Calculated properties

| crystal | theory | remark | elastic modulus [GPa] | mean bond length [Å] | E_form [eV atom⁻¹] | P [GPa] |
|---|---|---|---|---|---|---|
| non-crystalline Si0.62B0.08N0.3 (ρ = 2.474 g/cm³) | r2SCAN+rVV10 | a learned potential made the glass | 143 | 2.027 | -0.354 | -1.5 |